Relaxed structures from a DFT study of Pt on Sc's site in ScAl7N8 (Cm)

They can include metastable forms and reference structures, such as a clean host or a free molecule. Learned potentials proposed many of the starting structures, and made any amorphous part.

A periodic cell (Al28N32PtSc3, charge -1, atomic moments summing to 1.6 μB), relaxed in r2SCAN with forces of up to 0.12 eV/Å left:
64
Lattice="-5.0116 6.3218 5.4805 5.0116 6.3218 -5.4805 -5.0257 6.3218 -5.484" pbc="T T T"
Al 0.026 11.086 -8.27
N -0.631 9.505 -7.461
Al -2.512 9.481 -7.346
Al -2.448 12.637 -7.309
N -0.536 12.645 -7.279
N 1.903 6.317 -5.468
Al -4.977 9.484 -5.472
N -3.018 9.486 -5.48
Sc -0.051 9.477 -5.503
N 2.021 9.482 -5.503
N -2.947 12.628 -5.479
Al -4.975 15.823 -5.487
N -3.029 15.767 -5.471
Pt -4.981 6.611 -5.338
Al -2.527 7.84 -4.568
N -5.58 17.294 -4.551
N -0.617 7.804 -4.504
Al 2.492 7.904 -4.544
N -5.597 10.995 -4.507
Al -2.462 11.069 -4.526
N -0.58 11.139 -4.476
Al -2.458 14.188 -4.525
N -5.598 14.33 -4.511
N -5.73 8.21 -4.354
N -3.082 4.721 -2.734
Al 0.032 4.753 -2.745
N 1.945 4.756 -2.744
Al -4.981 7.915 -2.702
N -3.076 7.912 -2.722
Al 0.006 7.867 -2.748
N 1.91 7.871 -2.714
Al -4.991 11.038 -2.736
N -3.083 11.041 -2.722
Al 0.047 11.054 -2.705
Al -4.985 14.245 -2.749
N -3.074 14.221 -2.717
Al -2.514 6.311 -1.851
N -0.634 6.306 -1.943
N -5.63 9.494 -1.887
Al -7.47 12.619 -1.857
N -5.547 12.647 -1.857
N -0.614 12.579 -1.922
Al -2.449 3.156 -1.832
N -0.529 3.168 -1.828
Al -7.514 9.462 -1.846
Al -2.436 9.477 -1.829
N -0.525 9.454 -1.836
Al -2.489 12.626 -1.805
N -3.025 6.317 0.014
Sc 0.004 6.334 -0.011
Sc -5.008 9.461 0.039
N -2.937 9.486 -0.003
N -7.852 12.575 -0.05
Al -5.043 12.629 0.009
Al -4.981 6.309 0.051
Al -2.457 4.706 0.93
Al -2.454 7.92 0.941
Al -7.498 11.045 0.929
Al -2.43 11.082 0.908
N -5.59 7.784 1.036
N -5.609 11.134 0.989
N -3.06 4.722 2.736
N -3.067 7.881 2.749
Al -4.974 7.843 2.825

A periodic cell (Al28N32PtSc3, charge -1, atomic moments summing to 1.6 μB), relaxed in r2SCAN with forces of up to 0.14 eV/Å left:
64
Lattice="-5.0116 6.3218 5.4805 5.0116 6.3218 -5.4805 -5.0257 6.3218 -5.484" pbc="T T T"
Al 0.002 11.092 -8.188
N -0.653 9.514 -7.403
Al -2.534 9.506 -7.305
Al -2.461 12.665 -7.29
N -0.547 12.668 -7.262
Pt -4.865 18.718 -5.63
Al -0.041 6.343 -5.452
N 1.892 6.344 -5.454
N -2.803 6.357 -5.479
N -3.053 9.511 -5.452
Sc -0.023 9.501 -5.459
N 2.043 9.495 -5.483
N -2.965 12.658 -5.462
N -3.027 15.804 -5.46
Al -4.982 15.896 -5.478
Al -5.015 9.453 -5.436
N -0.62 7.834 -4.48
Al -2.51 7.925 -4.515
Al 2.571 7.907 -4.541
N -5.636 8.027 -4.467
N -5.609 10.994 -4.507
Al -2.474 11.096 -4.51
N -0.589 11.163 -4.452
Al -2.48 14.22 -4.516
N -5.612 14.364 -4.509
N -5.687 17.269 -4.421
Al -5.018 7.921 -2.759
N -3.102 4.748 -2.724
Al 0.004 4.775 -2.716
N 1.907 4.777 -2.697
N -3.107 7.934 -2.707
Al 0.008 7.894 -2.731
N 1.913 7.895 -2.714
Al -5.012 11.054 -2.739
N -3.107 11.067 -2.707
Al -5.017 14.28 -2.743
N -3.115 14.266 -2.718
Al 0.037 11.101 -2.647
N -0.709 12.68 -1.999
N -0.652 6.336 -1.928
N -5.655 9.499 -1.925
Al -2.462 3.178 -1.818
N -0.544 3.185 -1.813
Al -2.533 6.344 -1.837
Al -7.533 9.49 -1.848
Al -2.464 9.5 -1.812
N -0.556 9.472 -1.824
Al -7.472 12.648 -1.842
N -5.554 12.667 -1.849
Al -2.57 12.67 -1.806
N -3.037 6.343 0.027
Sc -0.016 6.354 0.007
Sc -5.048 9.49 0.01
N -2.977 9.512 0.012
Al -4.995 6.332 0.067
Al -2.465 4.731 0.938
Al -2.467 7.951 0.948
Al -7.5 11.085 0.941
N -5.61 7.824 1.021
Al -2.517 11.1 0.954
N -5.612 11.16 1.005
N -3.064 4.759 2.74
Al -4.992 7.918 2.788
N -3.084 7.91 2.764

A periodic cell (Al56N64PtSc7, charge -3), relaxed in r2SCAN:
128
Lattice="-10.0372 -6.3218 -0.0035 10.0372 -6.3218 0.0035 0.0141 -6.3218 10.9645" pbc="T T T"
Al 0.071 -9.634 0.013
Sc 4.964 -9.474 0.01
N 2.053 -9.412 0.006
Al -5.202 -6.333 0.017
N -3.079 -6.331 0.011
Al 5.01 -6.327 0.032
N 6.903 -6.329 0.008
N 1.975 -3.179 0.011
Al 0.006 -3.111 0.029
Pt 0.458 -12.25 0.207
Al -2.566 -11.078 0.927
Al 2.457 -11.114 0.92
Al -7.493 -7.914 0.945
Al -2.486 -7.935 0.919
Al 7.611 -7.881 0.912
Al 2.521 -4.752 0.944
Al -2.5 -4.733 0.922
N -0.587 -8.026 0.965
N -5.572 -7.874 1.036
Al 2.541 -7.87 0.952
N 4.414 -7.791 1.013
N -5.612 -4.801 1.016
N 4.4 -4.842 1.004
N -0.603 -4.662 0.975
N -0.613 -1.705 0.986
N -0.805 -10.856 1.081
Al 0.071 -11.119 2.66
Al 0.012 -7.951 2.727
Al -10.003 -7.874 2.668
Al -4.989 -4.754 2.746
Al 0.01 -4.713 2.733
N -3.14 -11.086 2.779
N 1.991 -11.019 2.822
N -8.082 -7.916 2.766
Al -4.963 -7.897 2.762
N -3.058 -7.898 2.765
N 1.928 -7.91 2.764
Al 5.055 -7.873 2.75
N 6.952 -7.878 2.756
N -3.074 -4.757 2.761
Al 5.016 -4.759 2.762
N 1.927 -4.721 2.76
N -0.612 -3.147 3.545
Al -2.431 -12.639 3.643
Al 2.524 -12.634 3.637
Al -2.482 -9.506 3.624
N -0.606 -9.511 3.552
Al 7.546 -9.472 3.625
N -5.621 -6.328 3.559
Al 2.484 -6.321 3.643
N 4.364 -6.324 3.557
N -0.524 -12.651 3.679
Al -7.467 -9.472 3.657
N -5.551 -9.482 3.677
Al 2.595 -9.47 3.668
N 4.516 -9.469 3.674
Al -2.426 -6.325 3.655
N -0.514 -6.325 3.661
N -2.947 -12.646 5.48
Al 0.04 -12.648 5.498
N 1.998 -12.645 5.502
N -7.966 -9.476 5.479
Al -4.971 -9.478 5.504
N -3.022 -9.482 5.494
Sc 0.012 -9.495 5.47
N 2.086 -9.478 5.489
Al 5.073 -9.485 5.507
N 7.026 -9.489 5.499
Sc 10.032 -9.487 5.483
Sc -5.002 -6.321 5.486
N -2.932 -6.323 5.487
Al 0.031 -6.324 5.527
N 1.992 -6.319 5.5
Sc 5.021 -6.32 5.477
Al -2.451 -14.211 6.424
Al 2.554 -14.236 6.429
Al -2.453 -11.078 6.422
Al -7.482 -11.04 6.419
N -5.593 -10.961 6.449
Al 2.557 -11.047 6.427
Al -2.44 -7.891 6.441
Al 2.557 -7.919 6.424
N -0.573 -14.128 6.468
N -0.575 -11.166 6.466
Al 7.606 -11.084 6.455
N 4.442 -10.969 6.468
N -5.598 -7.994 6.467
N 4.447 -8 6.453
N -0.565 -7.828 6.466
N -0.554 -4.83 6.49
N -3.068 -14.252 8.222
Al 0.02 -14.218 8.236
N 1.935 -14.209 8.232
N -8.069 -11.067 8.211
Al 0.018 -11.083 8.233
N 1.931 -11.077 8.233
N 6.944 -11.053 8.244
Al -4.967 -11.038 8.208
N -3.063 -11.042 8.224
Al 5.049 -11.047 8.234
Al -4.982 -7.918 8.232
N -3.089 -7.917 8.236
N 1.939 -7.898 8.208
Al 5.068 -7.929 8.211
Al -9.988 -11.131 8.327
Al 0.024 -7.855 8.279
N -0.644 -12.649 9.015
N -5.633 -9.485 9.007
N 4.375 -9.479 9.002
N -0.66 -6.344 8.993
Al -2.434 -15.817 9.145
N -0.527 -15.798 9.132
Al 2.52 -15.805 9.127
Al -7.438 -12.654 9.078
N -5.487 -12.645 9.051
Al -2.541 -12.649 9.134
Al 2.56 -12.644 9.14
N 4.468 -12.643 9.139
Al -2.439 -9.476 9.145
N -0.523 -9.496 9.135
Al 2.493 -9.47 9.12
Al 7.573 -12.646 9.168
N -3.018 -15.803 10.936
N -7.503 -12.75 10.874
Sc -0.024 -12.667 10.958
N 2.059 -12.631 10.964
N -2.98 -9.478 10.954
Sc 4.981 -9.496 10.952

A periodic cell (Al28N32PtSc3, charge -3), relaxed in r2SCAN with forces of up to 0.19 eV/Å left:
64
Lattice="-5.0116 6.3218 5.4805 5.0116 6.3218 -5.4805 -5.0257 6.3218 -5.484" pbc="T T T"
Al 0.015 11.082 -8.278
N -0.622 9.487 -7.46
Al -2.501 9.487 -7.343
Al -2.421 12.648 -7.311
N -0.511 12.642 -7.259
Al -4.984 9.369 -5.511
Sc 0.017 9.44 -5.53
N -3.013 9.498 -5.489
N 2.088 9.464 -5.511
Sc -4.996 12.635 -5.495
N -2.921 12.639 -5.475
N -3.045 15.786 -5.467
Al -4.998 15.871 -5.464
Al 2.633 7.838 -4.619
Al -2.533 7.862 -4.57
N -0.614 7.84 -4.481
N -5.574 10.966 -4.53
Al -2.445 11.059 -4.535
N -0.557 11.093 -4.548
Al -2.439 14.208 -4.525
N -5.582 14.318 -4.53
N -5.612 17.306 -4.507
N -5.626 8.185 -4.234
Al 0.05 4.802 -2.761
Al 0.047 7.883 -2.753
Al -4.984 11.034 -2.752
Al 0.075 11.004 -2.774
Al -4.98 14.24 -2.766
N -3.09 4.74 -2.729
N 1.959 4.772 -2.731
N -3.054 7.912 -2.7
N 1.946 7.871 -2.727
N -3.084 11.03 -2.732
N -3.072 14.243 -2.724
Al -4.945 7.926 -2.629
N -0.668 12.513 -2.211
N -0.527 3.269 -1.891
N -0.616 6.339 -1.941
N -5.558 12.649 -1.901
Al -2.414 3.172 -1.847
Al -2.494 6.314 -1.848
Al -7.501 9.462 -1.84
N -5.623 9.516 -1.848
Al -2.417 9.488 -1.83
N -0.507 9.457 -1.839
Al -7.501 12.642 -1.83
Al -2.461 12.649 -1.777
Pt -0.211 0.568 -0.311
N -3.009 6.309 0.018
N -2.912 9.482 -0.008
N -7.763 12.626 -0.026
Al -5.148 12.635 0.004
N -3.218 12.6 0.012
Al -4.971 6.311 0.064
Sc -4.98 9.505 0.066
Al -2.419 4.688 0.924
Al -2.436 7.92 0.933
Al -7.53 11.089 0.919
Al -2.417 11.104 0.902
N -5.572 7.817 1.004
N -5.634 11.145 1.009
N -3.039 4.716 2.727
N -3.051 7.903 2.724
Al -4.978 7.864 2.87

A periodic cell (Al56N64PtSc7, charge -2, atomic moments summing to 0.8 μB), relaxed in r2SCAN:
128
Lattice="-10.0372 -6.3218 -0.0035 10.0372 -6.3218 0.0035 0.0141 -6.3218 10.9645" pbc="T T T"
N 2.009 -9.473 0.014
Al -5.03 -6.319 0.03
N -3.046 -6.332 0.015
Al 5.012 -6.32 0.035
N 6.919 -6.331 0.01
N 1.976 -3.156 0.016
Al 0.01 -3.095 0.028
N -7.792 -6.299 0.087
Al -2.417 -11.106 0.913
Al -2.458 -7.941 0.93
Al 2.531 -7.887 0.942
Al 7.625 -7.886 0.917
Al -2.472 -4.72 0.934
Al 2.523 -4.745 0.938
Al 2.564 -11.059 0.969
N -0.564 -10.977 1.04
N -0.574 -8.031 0.964
Al -7.507 -7.883 0.958
N -5.591 -7.829 0.997
N 4.406 -7.803 0.998
N -5.565 -4.803 1.006
N 4.401 -4.831 0.99
N -0.587 -4.654 0.974
N -0.595 -1.685 1.002
N -3.083 -11.09 2.74
Al 0.054 -11.08 2.74
Al -4.977 -7.888 2.744
Al 0.022 -7.942 2.729
Al 5.054 -7.88 2.741
Al 5.049 -4.764 2.736
Al 0.018 -4.715 2.737
Al 0.026 -1.58 2.698
N 1.962 -11.041 2.782
N -8.091 -7.918 2.77
N -3.067 -7.895 2.753
N 1.933 -7.921 2.757
N 6.953 -7.886 2.751
Al -4.969 -4.753 2.755
N -3.065 -4.756 2.761
N 1.93 -4.726 2.755
N -0.623 -9.5 3.539
N 4.382 -6.32 3.539
Al -2.431 -12.649 3.644
Al 2.518 -12.647 3.64
Al -7.459 -9.48 3.649
Al -2.501 -9.501 3.625
Al 7.543 -9.473 3.636
N -5.629 -6.322 3.551
Al 2.497 -6.322 3.633
N -0.618 -3.157 3.552
N -0.517 -12.65 3.678
N -5.537 -9.488 3.654
Al 2.588 -9.478 3.664
N 4.505 -9.476 3.671
Al -2.425 -6.326 3.656
N -0.514 -6.329 3.651
Sc 0.005 -15.801 5.482
N -2.953 -12.648 5.472
Al 0.031 -12.647 5.507
N 1.988 -12.64 5.499
N -7.957 -9.48 5.467
Al -4.977 -9.484 5.498
N -3.029 -9.487 5.485
Sc 0.005 -9.501 5.465
N 2.078 -9.479 5.483
Al 5.063 -9.482 5.515
N 7.013 -9.487 5.501
Sc -5.005 -6.32 5.484
N -2.935 -6.324 5.484
Al 0.036 -6.32 5.517
N 1.997 -6.323 5.489
Sc 5.014 -6.326 5.471
Al -2.468 -14.211 6.427
Al 2.549 -14.239 6.421
Al -2.471 -11.082 6.423
Al 7.606 -11.083 6.448
Al -7.474 -11.045 6.409
Al 2.55 -11.046 6.428
Al -2.448 -7.895 6.431
Al 2.553 -7.912 6.433
N -0.565 -7.839 6.438
N -0.588 -14.123 6.468
N -0.588 -11.164 6.47
N -5.586 -10.971 6.451
N 4.43 -10.969 6.466
N -5.609 -7.996 6.451
N 4.44 -7.996 6.469
N -0.552 -4.82 6.468
Al -5.005 -14.232 8.235
N -3.093 -14.239 8.233
Al 0.023 -14.203 8.225
N 1.938 -14.205 8.232
N -8.058 -11.052 8.189
Al -5.004 -11.054 8.226
N -3.09 -11.057 8.23
Al 0.021 -11.082 8.231
N 1.934 -11.073 8.236
Al 5.034 -11.036 8.229
N 6.922 -11.04 8.234
Al -5.011 -7.933 8.216
N -3.129 -7.947 8.216
Al 0.03 -7.903 8.243
N 1.943 -7.892 8.228
Al -9.979 -11.111 8.315
N -0.81 -6.374 8.772
N -0.636 -12.642 9.019
N -5.65 -9.486 9.018
N 4.381 -9.479 9.03
Al -2.437 -15.81 9.132
N -0.537 -15.771 9.115
Al 2.51 -15.81 9.117
Al 7.452 -12.663 9.13
N -5.554 -12.641 9.137
Al -2.522 -12.648 9.122
Al 2.569 -12.641 9.136
N 4.48 -12.645 9.135
Al -2.447 -9.486 9.132
N -0.534 -9.503 9.13
Al 2.499 -9.47 9.13
Al -7.535 -12.619 9.19
Pt -9.859 -12.423 10.523
Al 0.065 -15.91 10.955
N -2.939 -15.833 10.957
Sc 5.021 -15.786 10.959
Sc -0.014 -12.658 10.957
N 2.064 -12.64 10.959
N -2.952 -9.479 10.951
Sc 5.027 -9.491 10.964

A periodic cell (Al28N32PtSc3, charge -2, atomic moments summing to 0.8 μB), relaxed in r2SCAN:
64
Lattice="-5.0116 6.3218 5.4805 5.0116 6.3218 -5.4805 -5.0257 6.3218 -5.484" pbc="T T T"
Al 0.044 11.115 -8.288
Al -2.496 9.493 -7.351
N -0.621 9.502 -7.438
Al -2.441 12.648 -7.31
N -0.544 12.648 -7.251
Al -0.031 6.323 -5.475
N 1.91 6.324 -5.478
Al -4.967 9.518 -5.501
N -3.022 9.508 -5.488
Sc -0.03 9.497 -5.497
N 2.035 9.496 -5.505
N -2.946 12.645 -5.477
Al -4.966 15.776 -5.501
N -3.022 15.782 -5.485
Pt -4.947 6.338 -5.003
Al -2.512 7.874 -4.562
Al 2.549 7.91 -4.577
N -0.601 7.825 -4.507
N -5.664 8.219 -4.479
N -5.608 11.009 -4.519
Al -2.455 11.083 -4.526
N -0.578 11.155 -4.475
Al -2.454 14.205 -4.526
N -5.607 14.284 -4.519
N -5.651 17.086 -4.486
Al 0.031 4.762 -2.763
Al -4.971 7.859 -2.807
Al 0.024 7.887 -2.763
Al -4.992 11.037 -2.753
Al -4.993 14.253 -2.753
N -3.054 4.722 -2.725
N 1.941 4.768 -2.741
N -3.058 7.927 -2.723
N 1.934 7.882 -2.739
N -3.086 11.048 -2.727
Al 0.022 11.117 -2.678
N -3.086 14.245 -2.728
N -0.625 6.323 -1.963
N -5.635 9.471 -1.953
N -0.647 12.646 -1.959
Al -2.507 6.325 -1.86
Al -7.51 9.477 -1.868
N -5.549 12.645 -1.861
Al -2.438 3.165 -1.833
N -0.519 3.184 -1.845
Al -2.438 9.483 -1.833
N -0.519 9.466 -1.843
Al -7.478 12.643 -1.849
Al -2.469 12.646 -1.819
N -3.034 6.324 0.004
Sc 0.008 6.324 -0.026
Sc -5.037 9.472 -0.015
N -2.972 9.475 -0.023
N -7.805 12.64 -0.038
Al -4.988 6.326 0.05
Al -2.465 4.725 0.926
Al -2.464 7.924 0.928
Al -7.517 11.09 0.918
Al -2.454 11.061 0.901
N -5.589 7.817 1.008
N -5.607 11.142 0.975
N -3.07 4.747 2.737
N -3.067 7.898 2.74
Al -4.987 7.853 2.804

A periodic cell (Al28N32PtSc3, charge +3), relaxed in HSE06:
64
Lattice="-5.0116 6.3218 5.4805 5.0116 6.3218 -5.4805 -5.0257 6.3218 -5.484" pbc="T T T"
Al 0.06 11.079 -8.144
N -0.637 9.521 -7.448
Al -2.517 9.502 -7.341
Al -2.47 12.644 -7.301
N -0.539 12.644 -7.286
Al -2.517 15.786 -7.341
N -3.157 6.322 -5.472
Al -0.007 6.322 -5.466
N 1.98 6.322 -5.465
Pt 4.892 6.322 -5.481
Al -4.937 9.538 -5.52
N -3.024 9.495 -5.475
Sc -0.054 9.496 -5.488
N 2.029 9.467 -5.475
N -2.987 12.644 -5.483
Al -4.937 15.75 -5.52
N -3.024 15.794 -5.475
N -0.635 7.804 -4.519
N -5.582 7.917 -4.549
Al -2.502 7.941 -4.506
Al 2.452 7.916 -4.538
N -5.611 10.927 -4.503
Al -2.484 11.101 -4.527
N -0.596 11.167 -4.453
Al -2.484 14.187 -4.527
N -5.611 14.361 -4.503
N -5.582 17.371 -4.55
N -3.081 4.727 -2.715
Al 0.005 4.78 -2.745
N 1.925 4.761 -2.74
Al -4.952 7.888 -2.663
N -3.08 7.917 -2.715
Al 0.005 7.865 -2.745
N 1.925 7.883 -2.74
Al -5.006 11.027 -2.741
Al 0.07 11.001 -2.744
N -3.09 11.058 -2.715
N -3.09 14.231 -2.715
Al -5.006 14.261 -2.741
N -5.649 9.446 -1.968
N -0.622 6.322 -1.92
Al -7.486 12.644 -1.891
Al -2.452 3.152 -1.814
N -0.53 3.17 -1.826
Al -2.498 6.322 -1.829
Al -2.452 9.492 -1.814
N -0.531 9.475 -1.826
N -5.582 12.644 -1.823
Al -2.616 12.644 -1.838
N -0.603 12.644 -1.833
N -3.022 6.322 0.023
Sc -0.028 6.322 0.016
Sc -5.065 9.47 -0.008
N -2.983 9.499 0.006
Al -4.972 6.323 0.057
Al -2.471 4.715 0.933
Al -2.472 7.93 0.933
Al -2.56 11.051 0.942
N -5.607 7.799 1.028
Al -7.513 11.025 0.974
N -5.646 11.162 0.961
Al -4.941 7.965 2.737
N -3.07 4.745 2.757
N -3.07 7.899 2.758

A periodic cell (Al28N32PtSc3, charge +2, net moment 1 μB), relaxed in HSE06 with forces of up to 0.25 eV/Å left:
64
Lattice="-5.0116 6.3218 5.4805 5.0116 6.3218 -5.4805 -5.0257 6.3218 -5.484" pbc="T T T"
Al 0.062 11.082 -8.156
N -0.624 9.512 -7.437
Al -2.507 9.497 -7.334
Al -2.454 12.643 -7.294
N -0.529 12.643 -7.275
Al 0.032 6.321 -5.464
N 2.038 6.321 -5.478
Al -4.95 9.496 -5.49
N -3.027 9.48 -5.473
Sc -0.026 9.478 -5.49
N 2.058 9.46 -5.474
Sc -5.038 12.643 -5.467
N -2.973 12.643 -5.476
Al -4.949 15.791 -5.49
N -3.026 15.807 -5.473
N -0.619 7.794 -4.512
N -5.564 7.909 -4.487
Al -2.498 7.916 -4.516
Al 2.514 7.913 -4.523
N -5.599 10.931 -4.501
Al -2.471 11.084 -4.538
N -0.582 11.148 -4.483
Al -2.471 14.203 -4.538
N -5.598 14.356 -4.501
N -5.564 17.377 -4.487
Al 0.073 11.024 -2.76
N -3.066 4.731 -2.711
Al 0.018 4.772 -2.736
N 1.934 4.761 -2.731
Al -4.949 7.883 -2.676
N -3.065 7.912 -2.711
Al 0.018 7.87 -2.736
N 1.934 7.882 -2.731
Al -4.993 11.027 -2.74
N -3.079 11.05 -2.724
N -3.079 14.236 -2.724
Al -4.994 14.26 -2.739
N -5.635 9.453 -1.957
N -0.589 12.643 -1.953
N -0.611 6.321 -1.917
Al -7.518 9.468 -1.853
Al -7.474 12.643 -1.877
Al -2.558 12.643 -1.873
Al -2.434 3.152 -1.819
N -0.516 3.155 -1.823
Al -2.487 6.321 -1.825
Al -2.434 9.491 -1.819
N -0.515 9.488 -1.823
N -5.56 12.643 -1.82
Pt -0.115 12.643 -0.064
Al -4.971 6.321 0.05
N -3.014 6.322 0.028
Sc -5.037 9.487 -0.01
N -2.953 9.505 0.006
N -8.138 12.643 -0.014
Al -2.457 4.713 0.936
Al -2.457 7.93 0.936
N -5.593 7.817 0.997
Al -7.509 11.048 0.965
Al -2.498 11.051 0.958
N -5.631 11.171 0.969
Al -4.938 7.94 2.721
N -3.058 4.743 2.753
N -3.057 7.899 2.753

A periodic cell (Al28N32PtSc3, charge +1, net moment 2 μB), relaxed in HSE06 with forces of up to 0.12 eV/Å left:
64
Lattice="-5.0116 6.3218 5.4805 5.0116 6.3218 -5.4805 -5.0257 6.3218 -5.484" pbc="T T T"
Al 0.047 11.061 -8.185
N -0.626 9.496 -7.421
Al -2.509 9.492 -7.331
Al -2.448 12.643 -7.307
N -0.528 12.643 -7.297
N -3.086 6.322 -5.48
Al 0.04 6.322 -5.459
N 2.043 6.321 -5.468
Al -4.964 9.501 -5.482
N -3.029 9.489 -5.473
Sc -0.023 9.478 -5.483
N 2.052 9.473 -5.479
N -2.961 12.643 -5.484
Al -4.964 15.786 -5.481
N -3.029 15.797 -5.473
N -0.619 7.795 -4.512
Al -2.502 7.914 -4.523
Al 2.547 7.929 -4.53
N -5.573 8.016 -4.482
N -5.602 10.963 -4.501
Al -2.467 11.084 -4.537
N -0.582 11.149 -4.485
Al -2.467 14.202 -4.537
N -5.602 14.323 -4.501
N -5.573 17.271 -4.482
N -3.072 4.729 -2.715
Al 0.018 4.769 -2.744
N 1.935 4.758 -2.735
Al -4.965 7.904 -2.705
N -3.071 7.915 -2.715
Al 0.018 7.874 -2.744
N 1.936 7.885 -2.735
Al -4.996 11.036 -2.738
Al 0.055 11.048 -2.737
N -3.08 11.053 -2.723
N -3.08 14.234 -2.723
Al -4.996 14.251 -2.738
N -0.6 12.643 -1.969
N -0.617 6.321 -1.929
Al -7.52 9.473 -1.85
N -5.637 9.469 -1.941
Al -7.478 12.643 -1.859
Al -2.522 12.643 -1.861
Al -2.437 3.157 -1.821
N -0.519 3.166 -1.828
Al -2.498 6.322 -1.833
Al -2.436 9.486 -1.821
N -0.519 9.477 -1.828
N -5.558 12.643 -1.812
Al -4.98 6.321 0.04
N -3.026 6.322 0.02
Sc -0.003 6.321 0.004
Sc -5.035 9.486 -0.002
N -2.959 9.492 0.001
Pt -0.063 12.643 -0.016
Al -2.46 4.722 0.938
Al -2.46 7.921 0.938
N -5.593 7.816 0.995
Al -2.465 11.036 0.95
Al -7.514 11.051 0.958
N -5.63 11.17 0.968
Al -4.956 7.917 2.743
N -3.062 4.747 2.756
N -3.062 7.896 2.756

A periodic cell (Al28N32PtSc3, net moment 3 μB), relaxed in HSE06:
64
Lattice="-5.0116 6.3218 5.4805 5.0116 6.3218 -5.4805 -5.0257 6.3218 -5.484" pbc="T T T"
Al 0.026 11.061 -8.214
N -0.632 9.491 -7.422
Al -2.516 9.485 -7.329
Al -2.446 12.643 -7.306
N -0.527 12.643 -7.293
N -2.845 6.322 -5.48
Al -0.004 6.321 -5.457
N 1.929 6.321 -5.469
Al -4.986 9.471 -5.469
N -3.036 9.481 -5.467
Sc -0.014 9.488 -5.485
N 2.05 9.476 -5.483
N -2.967 12.643 -5.482
Al -4.986 15.816 -5.468
N -3.036 15.805 -5.467
N -0.58 7.824 -4.493
Al -2.462 7.903 -4.529
Al 2.53 7.893 -4.549
N -5.622 7.998 -4.488
N -5.606 10.963 -4.505
Al -2.473 11.081 -4.533
N -0.587 11.151 -4.487
Al -2.473 14.205 -4.533
N -5.606 14.323 -4.505
N -5.622 17.289 -4.488
N -3.08 4.729 -2.726
Al 0.031 4.761 -2.734
N 1.939 4.757 -2.724
Al -4.986 7.904 -2.733
N -3.079 7.914 -2.726
Al 0.031 7.881 -2.734
N 1.939 7.886 -2.724
Al -4.991 11.035 -2.744
N -3.084 11.045 -2.724
Al 0.031 11.072 -2.722
N -3.084 14.241 -2.724
Al -4.991 14.252 -2.743
N -0.654 12.643 -1.956
N -0.623 6.321 -1.931
N -5.643 9.474 -1.942
Al -2.44 3.16 -1.824
N -0.523 3.164 -1.824
Al -2.507 6.322 -1.842
Al -7.527 9.479 -1.848
Al -2.439 9.483 -1.824
N -0.522 9.479 -1.824
Al -7.447 12.643 -1.845
N -5.536 12.643 -1.843
Al -2.542 12.643 -1.825
Al -4.984 6.322 0.04
N -3.027 6.321 0.018
Sc -0.01 6.321 0.002
Sc -5.026 9.477 -0.005
N -2.962 9.489 -0.003
Pt -9.94 12.643 -0.035
Al -2.465 4.717 0.94
Al -2.465 7.926 0.941
Al -2.482 11.072 0.931
N -5.599 7.814 0.993
Al -7.473 11.062 0.951
N -5.592 11.14 0.987
N -3.073 4.755 2.757
Al -4.981 7.893 2.759
N -3.073 7.887 2.757

A periodic cell (Al28N32PtSc3, charge -1, net moment 2 μB), relaxed in HSE06 with forces of up to 0.11 eV/Å left:
64
Lattice="-5.0116 6.3218 5.4805 5.0116 6.3218 -5.4805 -5.0257 6.3218 -5.484" pbc="T T T"
Al 0.003 11.096 -8.244
N -0.632 9.515 -7.415
Al -2.516 9.501 -7.319
Al -2.448 12.658 -7.28
N -0.531 12.657 -7.261
Pt -4.647 6.334 -5.478
N -2.577 6.333 -5.483
N 1.853 6.333 -5.453
N -3.03 9.499 -5.451
Sc -0.013 9.522 -5.472
N 2.044 9.491 -5.476
Sc -5.042 12.656 -5.464
N -2.973 12.655 -5.454
N -3.03 15.812 -5.45
Al -0.101 6.333 -5.448
Al -4.999 9.424 -5.446
Al -5 15.887 -5.448
Al -2.445 7.924 -4.513
N -0.557 7.876 -4.461
Al 2.511 7.88 -4.549
N -5.67 7.96 -4.499
N -5.599 10.957 -4.507
Al -2.467 11.094 -4.508
Al -2.469 14.217 -4.507
N -5.6 14.355 -4.507
N -5.67 17.351 -4.499
N -0.581 11.173 -4.447
Al -5.008 7.896 -2.764
N -3.088 4.74 -2.713
Al 0.034 4.764 -2.707
N 1.933 4.778 -2.695
N -3.087 7.929 -2.714
Al 0.034 7.903 -2.708
N 1.932 7.892 -2.699
Al -4.99 11.036 -2.741
N -3.09 11.052 -2.709
Al 0.016 11.121 -2.656
Al -4.991 14.276 -2.742
N -3.091 14.259 -2.708
N -0.631 6.334 -1.914
N -5.644 9.475 -1.934
Al -7.431 12.655 -1.862
N -5.519 12.656 -1.885
N -0.691 12.657 -1.868
Al -2.442 3.173 -1.812
N -0.526 3.173 -1.801
Al -2.518 6.335 -1.835
Al -7.528 9.488 -1.837
Al -2.442 9.496 -1.812
N -0.526 9.494 -1.803
Al -2.549 12.656 -1.778
N -3.02 6.335 0.033
Sc -5.024 9.469 0.009
N -2.968 9.5 0.004
Al -4.981 6.335 0.068
Al -2.5 11.11 0.934
Al -2.459 4.719 0.952
N -5.595 7.818 1.033
Al -2.461 7.95 0.953
Al -7.456 11.065 0.969
N -5.569 11.114 1.021
N -3.075 4.761 2.76
Al -4.995 7.87 2.823
N -3.074 7.905 2.761
